Calculated properties

formula  symmetry  case  theory  remark  result
the gas-phase protolysis MoOClI3 + HI → MoOI4 + HCl  -  -  ωB97X-D3(BJ)  -  length of the newly formed Mo–I bond in the first product 2.62 Å; Mayer bond order (MBO) of the newly formed Mo–I bond in the first product 1.18; partial atomic charge (Hirshfeld) on Mo in product 1 0.60 e; d(H–Cl) of the new bond in the second product 1.28 Å; Mayer bond order between the newly bonded H and Cl atoms in the second product 0.99
InAs  F-43m  in biaxial tension in (110), equal strains in the plane, free along its normal  HSE06 on r2SCAN geometries  on a coarse k-mesh that may miss the band edges  band gap at the r2SCAN maximum stress 0.00 eV
am-InGaZnO4 with a surface OH concentration of 6.9 per nm²  -  Cl atom (in a molecule with no bond to the surface; bonded to 3 F) of intact adsorbed ClF3, adsorbed at an areal density of 0.86/nm²  r2SCAN+rVV10  one small patch, and a learned potential made the glass; the surface is metastable, as it has a lower form; at best metastable, as a reacted form is lower  length of the shortest chlorine–fluorine bond 1.69 Å; longest Cl-F bond distance 1.88 Å; height h above the top non-H atom of the adsorbate-free slab 0.3 Å
dissociation of adsorbed Al(CH3CH(CH2)CH3)2I into adsorbed Al(CH3CH(CH2)CH3)2 and adsorbed I on Al/Cu-terminated η2-CuAl(001), indexed with b < c < a  -  -  rev-vdW-DF2  this method missed its lab check  energy barrier for the surface reaction from the adsorbed initial state 0.20 eV; transition-state level on the energy profile, with the gas-phase reactant as zero -1.77 eV
a-In2O3  -  In atom (bonded to 6 O; 3.50 Å from the defect) at an O vacancy holding one H (charge -1; as H on metal; the missing O was bonded to 4 In; nearest metals In at 1.9 Å, In at 2.2 Å, In at 2.4 Å, In at 2.4 Å and In at 3.4 Å)  LAK on r2SCAN geometries  such values missed their lab check, which had only other elements; a learned potential made the glass; it may ionize in a larger cell; metals trap two of the electrons, and in HSE06 such forms are almost never as stable as charge +1; includes a lasting rearrangement of the glass  ¹¹⁵In quadrupolar coupling constant C_Q -214 MHz
AlN(10-10), with one NH2 on each top Al and one H on each top N  -  reaction N-H* + Ti(NMe2)4 → N-Ti(NMe2)3* + HNMe2 (first ligand exchange), 0.93 nm² cell  HSE06-D3(BJ)//r2SCAN+rVV10  r2SCAN+rVV10 missed its lab check on barriers; other bonds change too  barrier height ΔE‡ referenced to the adsorbed reactant state 0.61 eV; energy of the activated complex with the isolated reactants taken as zero -0.36 eV; barrier for the reverse step from an intermediate 0.31 eV
cubic nickel monoaluminide  Pm-3m  Re diffusion via vacancies, on the Al sublattice, in a pair with one Al vacancy  RPBE on r2SCAN geometries  not checked against measurements; an upper bound; activation energies built on it missed their lab check  activation energy for migration in three dimensions 1.91 eV; highest saddle-point energy for solute jumps, relative to the most stable solute–vacancy pair 1.47 eV
a single W adatom on Ru(0001) with Pt in a quarter of its top layer  -  -  r2SCAN+rVV10  the added element's arrangement is assumed  adatom–Ru bond length (shortest) at the lowest-barrier diffusion transition state 2.18 Å; Δz from the clean surface's topmost atom, at the saddle point of the hop with the lowest activation energy 1.65 Å; atoms-in-molecules (AIM) charge at the saddle point of the minimum-barrier hop 0.61 e; magnitude of the Hirshfeld atomic spin population N↑ − N↓ of the adatom at the easiest hop's saddle point 0.00 μ_B
self-trapped holes (a peroxide at charge +2) in amorphous In-Zn oxide (In:Zn = 5:1)  -  mean of sites at the valence band edge  HSE06  a learned potential made the glass; not checked against measurements, and a related check on crystals missed  transition level ε(2+/0) measured down from the CBM 0.92 eV; transition level ε(2+/0) measured from the VBM 0.99 eV
clean Cu(111) surface  -  C atom (bonded to H and 2 C, and to Cu of the surface; one of 2 alike) of intact adsorbed tricarbonyl(1,3-cyclohexadiene)ruthenium, adsorbed at an areal density of 1.14/nm²  PBEsol ΔSCF on r2SCAN+rVV10 geometries  its lab check passed, but had no case like this; partly dissociated, with a bond stretched by over 18%; at best metastable, as a reacted form is lower  C 1s core-level binding energy relative to E_F (calibrated against one experimental peak) 283.83 eV
a-InGaZnO (In:Ga:Zn = 3:2:1)  -  In atom (bonded to 5 O; to 6 O without the defect; 3.99 Å from the defect) at interstitial H (charge -1; as H on metal; nearest metals In at 1.8 Å, Zn at 2.1 Å, Ga at 2.7 Å, Zn at 3.1 Å and Ga at 3.5 Å)  HSE06 on r2SCAN geometries  such values missed their lab check, which had only other elements; a learned potential made the glass; usually not the lowest form at this charge  ¹¹⁵In quadrupolar coupling constant C_Q 227 MHz
amorphous SiOₓ with x = 1.5 (modelled as Si44O66)  -  reaction Si-O + HCl → Si-Cl + H-O of one molecule with one Si-O bond, at one 1.66 Å bond picked for a low transition state, with the attacked Si bonded to 3 O and 1 Si, and the leaving O to 2 Si at an angle of 121° to the bond  rev-vdW-DF2 on r2SCAN+rVV10 geometries  the same calculation in r2SCAN+rVV10 missed its lab check on reaction energies; the glass is a bond-switching model  energy of reaction from the separated gas molecule and glass, negative when energetically favored 0.38 eV
atomic F overlayer on RuAl(100) with Al termination  -  9.8 F atoms per nm²  RPBE on rescaled rev-vdW-DF2 geometries  the same calculation in rev-vdW-DF2 missed its lab check on pure metals  average binding energy per F with μ_F = E(HF, g) − ½ E(H2, g), negative if exothermic -1.42 eV
inward diffusion of F at the Si/Ti-terminated Ti5Si3(0001) surface  -  the most weakly bound atom of an adsorbed layer of 4.2 F atoms/nm² (2 per cell), with the others left on the surface, from its most stable site up to 2.15 Å deep to that 2.15 to 4.3 Å deep  rev-vdW-DF2  not checked against measurements; run without spin, though it may be magnetic  E_a (overall, without ZPE) 1.56 eV; ΔE_ZPE (transition state minus initial state) 0 eV; attempt frequency ν_0 (T = 300 °C) 3.3e+12 s⁻¹
gaseous WOCl4(NCMe)  -  name: (acetonitrile)tetrachlorooxotungsten  G0W0@ωB97X-D3(BJ)//ωB97X-D3(BJ)  not checked against measurements  ionisation energy of occupied level 7, counted from the highest, degenerate levels grouped 13.5 eV; ionisation energy of occupied level 8, counted from the highest, degenerate levels grouped 13.9 eV; ionisation energy of occupied level 9, counted from the highest, degenerate levels grouped 14.2 eV; ionisation energy of occupied level 10, counted from the highest, degenerate levels grouped 14.6 eV; ionisation energy of occupied level 11, counted from the highest, degenerate levels grouped 14.7 eV; ionisation energy of occupied level 12, counted from the highest, degenerate levels grouped 16.9 eV
cubic calcium difluoride  Fm-3m  (F_i–O_F) defect complex, charge state 0, C_3v symmetry  RPBE at r2SCAN's lattice  the ground state's spin is unsure; the defect has a further local mode, which wasn't calculated  O–F bond length at the defect 1.494 Å
the reaction SiH3N(CH3)2* → N(CH3)2* + SiH3* on Si-terminated C54-TiSi2(111) precovered with 8.8 Si per nm²  -  1.36 nm² cell  rev-vdW-DF2  this method missed its lab check on clean surfaces' barriers  energy barrier for the surface reaction from the adsorbed initial state 0.59 eV; reverse E_a relative to isolated adsorbed products 0.80 eV; transition-state level on the energy profile, with the gas-phase reactant as zero -0.29 eV
(111)-oriented TiN with one NH on every N site of the next growth layer  -  F atom (bonded to Ti of the surface; accepting an H bond from N; one of 2 alike) of reacted SF6 (split into F4S (with no bond to the surface) and 2 × F (on Ti)), adsorbed at an areal density of 1.08/nm²  r2SCAN ΔSCF on r2SCAN+rVV10 geometries  its lab check passed, but had no case like this; an idealized termination; other products may be lower  F 1s core-level binding energy relative to E_F (calibrated against one experimental peak) 684.06 eV
one zinc atom on an unsupported 1T-phase PtS2 monolayer with one sulfur vacancy on the upper side  -  -  HSE06+rVV10 on r2SCAN+rVV10 geometries  not checked against measurements; assumes that the spin changes freely  top-to-bottom penetration barrier (E_b) from the as-landed adsorbed state 2.12 eV; activation energy for passing through the sheet from below, starting from the landing site 1.82 eV
N2 on clean InP(110)  -  associative (non-dissociative) adsorption at 0.68 nm⁻²  RPBE-D3//r2SCAN+rVV10  the same calculation in r2SCAN+rVV10 missed its lab check  adsorption energy (negative if bound) -0.12 eV
gallium(III) nitride  -  (Mn_Ga–Mg_Ga) defect complex, charge +1, spin 1, about Cs symmetry, nucleus: Mg with 4 N at 2.02 to 2.14 Å, part of the defect, 3.19 Å from the atom with the most spin  PBEsol on HSE06 geometries  the isotropic part lacks core polarization  isotropic hyperfine constant a(²⁵Mg) -0.86 MHz; axial component b of the ²⁵Mg hyperfine tensor (A_∥ = A_iso + 2b) -0.20 MHz
germanium  -  (Li_i–Ga_Ge) defect complex, at the experimental lattice parameters, charge state 0  r2SCAN  -  q_Bader(Ge) averaged over 3 atoms 2.3 Å from the defect center -0.17 e; q_Bader(Ge) averaged over 3 atoms 3.2 Å from the defect center -0.14 e; net Bader charge of one germanium atom located 3.6 Å from the centre of the defect -0.08 e; q_Bader(Ge) averaged over 3 atoms 3.8 Å from the defect center -0.07 e; net Bader charge of one germanium atom located 4.2 Å from the centre of the defect 0.00 e; q_Bader(Ge) averaged over 3 atoms 5.0 Å from the defect center 0.00 e
orthorhombic disilicon dinitride oxide  Cmc2_1  B_Si, q = +1, point group C1  HSE06 at r2SCAN's lattice  -  B–O bond length at the defect 1.426 Å
a-InGaZnO (In:Ga:Zn = 2:3:1)  -  Ga atom (bonded to 4 O at 1.84 to 1.90 Å) (the lower in coupling of 2 such), pristine structure from quench run 6  r2SCAN  such values missed their lab check; a learned potential made the glass  ⁷¹Ga quadrupolar coupling constant C_Q 8.7 MHz; quadrupolar asymmetry parameter η_Q 0.33
the gas-phase ligand exchange TiH3Br + BH3 → TiH4 + BH2Br  -  -  CCSD(T)//ωB97X-D3(BJ)  not checked against measurements  enthalpy of reaction at 298 K 132.3 kJ/mol
gas-phase dissociation SnMe3(NiPr2)⁺ → SnMe2(NiPr2) + CH3⁺  -  -  ωB97M-V//ωB97X-D3(BJ)  not checked against measurements  energy of dissociation at 0 K 5.82 eV
(101) surface of α-cristobalite SiO2 with 4.9 Q³ silanols per nm²  -  reaction O-SiHCl2* + N2O → O-SiCl2(OH)* + N2 (oxidant's insertion; following O-H* + SiHCl3 → O-SiHCl2* + HCl; the grafted Si is bonded to one O of the surface), slab area 1.63 nm² per cell  HSE06-D3(BJ)//r2SCAN+rVV10 with a ωB97M-V cluster correction  not checked against measurements  adsorption energy prior to reaction (negative values indicate binding) -0.26 eV; reaction energy after byproduct desorption, relative to the separated reactants -4.43 eV; ΔE (separated reactants → adsorbed products, before desorption) -4.56 eV; energy of desorption of the volatile reaction product 0.12 eV
2H-MoSe2 (P63/mmc) with O on 6.25% of the Se sites (2.0×10²¹ cm⁻³)  -  bulk layered crystal, periodic array of neutral dopants, at the undoped r2SCAN+rVV10 lattice, no spin-orbit coupling  LAK on r2SCAN+rVV10 geometries  not checked against measurements  doping-induced valence band edge shift (aligned at the host cores) 0.164 eV; Bloch spectral weight of the VB edge 83 %; O-projected weight of the valence-band edge 8.2 %; energy shift of the bottom of the conduction band on doping, with the cores of the host atoms lined up 0.102 eV; retained spectral weight at the conduction band minimum (CBM) 85 %; percentage contribution of oxygen to the conduction band minimum (CBM) 1.1 %
silicon vacancy (V_Si) in the vicinity of the Si(001)-Al2O3 interface  -  8.6 Å into the Si from interface 2, the lower (001) face of Si against Al2O3, at a site bonded to 4 Si  TASK  one site in one model; a broken-symmetry spin state; the same calculation in HSE06 missed its lab check  ε(0/-1) − E_VBM, Si 0.52 eV
AlCl3 on Al/Ir-terminated IrAl(110) with 7.8 preadsorbed Cl atoms/nm²  -  cell cross-section 1.02 nm^2  optB88-vdW//rev-vdW-DF2  the same calculation in rev-vdW-DF2 missed its lab check on clean surfaces; an adsorbed state may be short-lived; it may split as it lands  adsorption energy E_ads (negative = bound) 0.95 eV; coverage-induced change in adsorption energy from the clean surface (positive if weaker) 3.03 eV
anatase titania  -  (N_O–N_O) defect complex, charge +4, C2 symmetry, local vibrational mode: the only one, mainly a stretch of N-N  RPBE at r2SCAN's lattice  its lab check passed, but had no case like this  harmonic wavenumber 2252 cm^-1
fluorinated monoclinic HfO2(-111), with 18.3 F per nm²  -  one impact of a neutral 25 eV Cl atom, incident along the normal, on a line that passes 1.14 Å from F 1.0 Å above the top and 1.30 Å from Hf 0.5 Å below the top, slab at 0 K  RPBE on r2SCAN geometries  not checked against measurements; one trajectory, not a mean; too near zero to tell its sign  total-energy difference, final state (relaxed slab, departed species at rest) minus initial state (undisturbed slab, free projectile) -0.20 eV